Calculated properties

compound; space group; case; functional; remark; formation energy E_f [eV]
AgCrTiS₄; P2/m, monoclinic; neutral vacant titanium site (Va_Ti), 28-atom cell, μ_i = μ_i(pure element); r²SCAN+rVV10; -; 6.4
Pd₆InSb; P6̄m2, hexagonal; neutral antimony-on-palladium antisite defect (Sb_Pd) (site 2 of 2), 24-atom cell, μ_i = μ_i(pure element); hybrid DFT (HSE06); doubtful: it includes the strain energy of another functional's geometry; 0.4
InGa3P2Sb2; P-4m2; neutral P vacancy, 32-atom cell, from the pure elements; DFT (LDA); doubtful: it includes the strain energy of another functional's geometry; 2.8
NaBa₂Ta₃O₉; P3̄m1, trigonal; neutral vacant oxygen site (Va_O) (5-fold site), 30-atom cell, μ_i = μ_i(pure element); hybrid DFT (HSE06); doubtful: it includes the strain energy of another functional's geometry; 6.8
RhIn5; I4/mcm; neutral Rh interstitial, 24-atom cell, In-rich; DFT (PBEsol); doubtful; 0.4
IrIn₅; Pmma, orthorhombic; neutral vacant indium site (Va_In) (site 1 of 4), 24-atom host supercell, In-rich regime; MACE-MPA-0 (machine-learned potential); -; 0.8
CdSn3Se4; R-3m; neutral Cu interstitial, 32-atom cell, from the pure elements; hybrid DFT (HSE06); doubtful: it includes the strain energy of another functional's geometry; 1.0
cryolite-type Na₃FeF₆; -; neutral interstitial hydrogen atom (Hᵢ), 40-atom cell, μ_i = μ_i(pure element); DFT (r2SCAN); -; 1.1
MgIn₂GeO₆; R3, rhombohedral; neutral vacant magnesium site (Va_Mg), 40-atom cell, μ_i = μ_i(pure element); MACE-MPA-0 (machine-learned potential); -; 7.0
Hf₂Ti₄In₃; C2/m, monoclinic; neutral interstitial oxygen atom (Oᵢ), 27-atom cell, μ_i = μ_i(pure element); r²SCAN+rVV10; doubtful: it includes the strain energy of another functional's geometry; -5.0
InAl₅As₆; C2, monoclinic; neutral arsenic-on-indium antisite defect (As_In), 48-atom cell, μ_i = μ_i(pure element); DFT (LDA); doubtful: it includes the strain energy of another functional's geometry; 1.7
Y2IrNiAl; Imm2; neutral Ir vacancy, 30-atom cell, from the pure elements; DFT (r2SCAN); -; 2.7